Within DD-PBE0 on HSE06 geometries, La at the Hf position paired with a H interstitial defect in HfZrO$_{4}$ (space group Pc, no. 7) (polar orthorhombic phase, Hf and Zr in alternate (001) planes, charge +1, spin 1/2, about C1 symmetry, nucleus: O with 1 O at 2.07 Å, 1 Hf at 2.09 Å, 1 Zr at 2.11 Å and 1 La at 2.31 Å, with the most spin) (remark: a lower, rearranged state exists) is found to have an isotropic ¹⁷O hyperfine constant A$_{iso}$ of -55.4 MHz, an electron–nuclear dipolar coupling constant T for ¹⁷O (A∥ = A$_{iso}$ + 2T) of -83.9 MHz, a C$_{Q}$(¹⁷O) of -8.60 MHz and a Voronoi atomic spin population ρ of 0.509 electrons.
Within a mean-field microkinetic model on r2SCAN+rVV10//rev-vdW-DF2 (worse than guessing on published processes), thermal ALD of CuAl2 on Al/Cu-terminated θ-CuAl2(101) from Cu(dmap)2, then Al(CH3)3, then H2 (doses: 10 Pa for 2 s then 100 Pa for 10 s then 100 Pa for 10 s, with 5 s purges, dmap: 1-dimethylamino-2-propoxide) (remark: this model missed its lab check; the precursor already loosens a ligand as it lands; the model has no sink for the precursor's carbon, so any that stays limits growth; saturation is unsure, as dense layers rebuild the surface; growth, off the film's composition, with solid Al2O3 favoured; the co-reactant alone keeps depositing its own metal) is found to have a net growth per cycle of aluminum at a deposition temperature of 200 °C of 0.012 atoms/nm² and a net growth per cycle of copper at a deposition temperature of 200 °C of 0.52 atoms/nm².
An In atom (neighbours O at 2.06, 2.09, 2.20, 2.25, 2.30 and 2.31 Å; nearest metal Zn at 2.85 Å) in a-InZnO (In:Zn = 1:5) (defect-free quenched configuration #3) was studied in r2SCAN ΔSCF (remark: not checked against measurements; a learned potential made the glass), where its In 3d core-level shift (CLS) from the mean In binding energy in the pristine film equals -0.37 eV.
A surface Hf atom (bonded to 6 O, and to C of the adsorbate; 1.6 Å below the adsorbate-free surface's top heavy atom) beside the adsorbed product of the step Ni(CO)4 → Ni(CO)3* + CO on HfO$_{2}$($\bar{1}$11) (monoclinic, hydroxylated, 2.3 terminal OH nm⁻² + 2.3 bridging OH nm⁻²) (areal coverage of 0.76 per square nanometer) was studied in r2SCAN+rVV10 (remark: the product may have lower forms), where its shortest Hf–O bond equals 2.01 angstrom, its maximum bond distance r$_{max}$(Hf–O) equals 2.29 angstrom and its hafnium–carbon bond distance to the adsorbate equals 2.90 angstrom.